First-principles data

crystal & case & theory & remark & result \\
\hline
single Cl-for-Si substitution 2.8 Å deep in the Si/Ti-terminated C54-TiSi$_{2}$(131) slab & lattice constants ordered a < b < c & BEEF-vdW on rescaled rev-vdW-DF2 geometries & the same calculation in rev-vdW-DF2 missed its lab check on pure metals & substitution energy (Cl taken from gaseous HCl minus ½ H2, Si returned to solid Si) 2.08 eV; segregation energy (from the like site 4.6 Å deep, negative if this site is favored) 0.07 eV \\
Mo in place of one Ru atom 0.7 Å below the Ru(10-10) surface & - & r2SCAN+rVV10 on rescaled rev-vdW-DF2 geometries & the same calculation in rev-vdW-DF2 missed its lab check on pure metals & substitution energy (Mo taken from solid Mo, Ru returned to solid Ru) -0.48 eV; segregation energy (from the like site 4.6 Å deep, negative if this site is favored) -0.24 eV \\
Ga-substituted Ir(111) (one host atom replaced in the top layer) & - & BEEF-vdW on rescaled rev-vdW-DF2 geometries & the same calculation in rev-vdW-DF2 missed its lab check on pure metals & substitution energy (Ga taken from gaseous GaH3 minus 3/2 H2, Ir returned to solid Ir) -2.56 eV; segregation energy (from the like site 4.4 Å deep, negative if this site is favored) -1.04 eV \\
Nb-substituted Mo(110) (one host atom replaced in the top layer) & - & BEEF-vdW on rescaled rev-vdW-DF2 geometries & the same calculation in rev-vdW-DF2 missed its lab check on pure metals & substitution energy (Nb taken from solid Nb, Mo returned to solid Mo) -0.50 eV; segregation energy (from the like site 4.4 Å deep, negative if this site is favored) -0.11 eV \\
O-substituted Rh(100) (one host atom replaced in the top layer) & O shifts off the site during geometry optimization & BEEF-vdW on rescaled rev-vdW-DF2 geometries & the same calculation in rev-vdW-DF2 missed its lab check on pure metals & substitution energy (O taken from gaseous H2O minus H2, Rh returned to solid Rh) 0.89 eV; segregation energy (from the like site 3.7 Å deep, negative if this site is favored) -2.83 eV \\
substitutional S at the Mo site 1.1 Å below the Si-terminated (112) surface of tetragonal MoSi$_{2}$ & S shifts off the site during geometry optimization & RPBE on rescaled rev-vdW-DF2 geometries & the same calculation in rev-vdW-DF2 missed its lab check on pure metals; metastable, as the impurity lies lower away from the site & substitution energy (S taken from gaseous H2S minus H2, Mo returned to solid Mo) 2.51 eV; segregation energy (from the like site 5.0 Å deep, negative if this site is favored) -2.62 eV \\
single F-for-Ni substitution 3.3 Å under the mixed Ni–Si termination of NiSi(010) & b < a < c setting, F relaxes off-site & rev-vdW-DF2 & this method missed its lab check on pure metals & substitution energy (F taken from gaseous HF minus ½ H2, Ni returned to ferromagnetic solid Ni) 3.05 eV; segregation energy (from the like site 5.0 Å deep, negative if this site is favored) -0.14 eV \\